Calculated properties

Task: estimate the ωB97X-D3(BJ) result for gaseous IrH(MeCp)Br.
Answer: net dipole moment 6.10 D

Task: estimate the RPBE at r2SCAN's lattice result for F on Te's site next to a vacancy of Cd in zinc-blende CdTe (space group F-43m) (charge -1, Cs symmetry, local vibrational mode: the highest of 2, an asymmetric Cd-F-Cd stretch).
Answer: harmonic wavenumber for a supercell of 64 lattice sites with single-k-point sampling 287 1/cm

Q: What does LAK on r2SCAN geometries give for a Zn atom (bonded to 4 O; 2.42 Å from the defect) (the lower in coupling of 2 such) at interstitial H (charge +1; as a hydroxyl; nearest metals Ga at 2.2 Å, Zn at 2.4 Å, Zn at 2.4 Å, Zn at 2.5 Å and In at 2.7 Å) in amorphous InGaZnO4 (cooled at 3 K/ps) (remark: such values missed their lab check; a learned potential made the glass)?
A: The QCC C_Q for Zn-67 is -26.2 MHz.

Q: What does DFT (r2SCAN) give for an O atom (bonded to 2 In and 1 Ga; 3.78 Å from the defect) at an O vacancy holding two H (charge +2; as one H on metal and a hydroxyl; the missing O was bonded to 2 In and 2 Ga; nearest metals Ga at 1.7 Å, In at 2.3 Å, In at 2.4 Å, Ga at 2.6 Å and In at 3.5 Å) in amorphous InGaZnO_x (In/Ga/Zn molar ratio 3/2/1) (remark: such values missed their lab check; a learned potential made the glass)?
A: The nuclear quadrupole coupling constant C_Q of ¹⁷O is 5.61 MHz and the quadrupole asymmetry parameter η is 0.50.

Q: What does harmonic transition-state theory on RPBE//rev-vdW-DF2 give for SiHBr$_{2}$* → SiHBr* + Br* on the Mo/Si-terminated (110) surface of tetragonal MoSi$_{2}$ (remark: the saddle has no imaginary mode on a rigid slab; the saddle is mainly another motion than the bond's breaking)?
A: The log10 of the rate constant of the forward reaction in s⁻¹ at 200 °C is 10.2, the log10 of the rate constant of the forward reaction in s⁻¹ at 300 °C is 10.6, the log10 of the rate constant of the forward reaction in s⁻¹ at 400 °C is 11.0 and the log10 of the backward rate constant in site⁻¹ s⁻¹ at 300 °C and unit coverages is 7.3.

Q: What does RPBE//r2SCAN+rVV10 give for the etch reaction AlF3(s) + 2 iPrOH(g) → AlF(OiPr)2(g) + 2 HF(g) of AlF$_{3}$ (bulk) (space group R-3c) (remark: only r2SCAN+rVV10 has a lab check's verdict)?
A: The energy of the overall reaction per atom removed is 2.94 eV.

Task: estimate the r2SCAN on HSE06 geometries result for Ag on Sn's site in rutile SnO2 (space group P42/mnm) (charge -1, spin 1, about D2h symmetry, nucleus: Sn with 6 O at 2.02 to 2.08 Å, 3.71 Å from the atom with the most spin, mean of 4 alike).
Answer: local spin population from Voronoi analysis 0.001 electrons

Task: estimate the rev-vdW-DF2 result for MoH2(EtCp)2 adsorbed on Mo(110) precovered with 1.7 (EtCp) per nm² (in-plane cell area 1.75 nm²) (remark: this method missed its lab check on clean surfaces; an adsorbate's ring lies on the surface, and has nearly left its metal; it may split as it lands).
Answer: coverage-induced change in adsorption energy from the clean surface (positive if weaker) 0.83 eV

Q: What does LAK on r2SCAN geometries give for a Ga atom (bonded to 5 O; 3.16 Å from the defect) at an O vacancy holding one H (charge -1; as H on metal; the missing O was bonded to 3 Ga; nearest metals Ga at 1.6 Å, Ga at 1.7 Å, Ga at 2.1 Å, Ga at 3.2 Å and Ga at 3.6 Å) in Ga-Zn-O in the amorphous phase (Ga:Zn at. ratio 5:1) (remark: such values missed their lab check; a learned potential made the glass; metals trap two of the electrons)?
A: The gallium-71 quadrupolar coupling C_Q is 15.8 MHz.

Task: estimate the r2SCAN+rVV10 result for one Ar atom on free-standing monolayer 1H-WSe$_{2}$ with a double Se vacancy spanning both faces at minimum separation (at the vdW adsorption minimum).
Answer: d$_{⊥}$ from the sheet midplane 4.15 Å, lateral distance d$_{lat}$ to the centre of the defect 0.01 Å, net atomic charge of Ar from Bader analysis -0.02 e, nearest-neighbour Ar(guest)–Se(sheet) separation 4.02 Å, nearest-neighbour Ar(guest)–W(sheet) separation 4.45 Å and largest atomic shift in the 2D host lattice 0.00 Å

Task: estimate the DFT-PBEsol result for the band of the C-H stretch of CH bonded to two C and Hf (5 modes per cell) at the reacting site after the step O-Hf(C5H5)(NMe2)(OH)* + H2O → O-Hf(C5H5)(OH)2* + HNMe2 (earlier: HfCp(NMe2)3 binds at O-H and loses NMe2 as HNMe2, then H2O replaces the grafted group's NMe2 with OH, releasing HNMe2) on (101) surface of α-cristobalite SiO$_{2}$ with 4.9 Q³ silanols/nm² (in-plane cell area of 1.6 nm²) (remark: such values missed their lab check in r2SCAN+rVV10; the product may have lower forms).
Answer: harmonic band position averaged over modes with intensities as weights 3147 1/cm

Q: What does transition-state theory on HSE06-D3(BJ)//r2SCAN+rVV10 give for the reaction Si2Cl6(g) → Si2Cl5* + Cl* (dissociative adsorption; Si2Cl5 goes to the Si rest atom and Cl to the Si adatom) at an adatom and the nearest rest atom (bare Si and bare Si) on adatom-reconstructed clean Si(111)-2×2 (A = 1.54 nm² per surface cell) (remark: r2SCAN+rVV10 missed its lab check on barriers)?
A: The log10(rate/s⁻¹) per free site from the gas at 1 Torr, 400 °C is 4.1, the log10(rate/s⁻¹) per free site from the gas at 1 Torr, 600 °C is 3.2, the log10(rate/s⁻¹) per free site from the gas at 1 Torr, 800 °C is 2.7, the log10(rate/s⁻¹) per free site from the gas at 1 Torr, 1000 °C is 2.4, the log10 of the rate coefficient in s⁻¹ for crossing the barrier out of the adsorbed state at 400 °C is 11.1 and the log10 of the rate coefficient in s⁻¹ for crossing the barrier out of the adsorbed state at 600 °C is 11.3.

Q: What does HSE06 on r2SCAN+rVV10 geometries give for a free-standing (010) film of 2 cation layers cut from polar orthorhombic (Pca21) Hf0.5Zr0.5O2 (polar axis c, Hf and Zr in alternate planes, with 2 × (O replaced by 2 F) on each face per 27 Å² cell) (remark: not checked against measurements; the bare film is only metastable; it may have no barrier to the lower form; only metastable)?
A: The ionization potential change ΔI compared with the bare slab (bulk valence band top to vacuum level, both faces averaged) is 2.84 eV.

Task: estimate the TASK on r2SCAN geometries result for Si3Ge (P-4m2) with N on 0.694% of the Si sites (2.5×10²⁰ cm⁻³) (ordered alloy, periodic array of neutral dopants, site beside 4 Si, at the undoped r2SCAN lattice, site symmetry m, no spin-orbit coupling) (remark: not checked against measurements; other states lie between the host-like edges).
Answer: calculated change in the gap between the host-like VBM and CBM on doping 0.017 eV

Task: estimate the rev-vdW-DF2 result for Ni(CO)4 adsorbed on Si-terminated NiSi2(111) precovered with 5.2 I per nm² (1.15 nm² cell).
Answer: net charge of the adsorbed species by Bader analysis -0.05 e, change in work function due to adsorption 0.06 eV and highest adsorbate normal-mode frequency (harmonic approximation) 2097 1/cm

Task: estimate the optB86b-vdW on r2SCAN geometries result for dissolved Ir in CoSi2 (space group Fm-3m) (rich limits set by the pure elements or spontaneous vacancies, ignoring other compounds) (remark: the same calculation in r2SCAN missed its lab check; this route is in doubt).
Answer: Co-rich equilibrium activation enthalpy of diffusion via V_Co, with its most stable site as the zero of energy 5.09 eV, Co-rich equilibrium activation enthalpy of diffusion via V_Si, with its most stable site as the zero of energy 3.75 eV, Si-rich equilibrium activation enthalpy of diffusion via V_Co, with its most stable site as the zero of energy 3.04 eV and Si-rich equilibrium activation enthalpy of diffusion via V_Si, with its most stable site as the zero of energy 5.73 eV